ilmenite-type zinc metagermanate (space group R-3, rhombohedral)
functional: r2SCANh, of the electrons alone, at long wavelengths
linear birefringence: 0.041
refractive index (RI): 1.952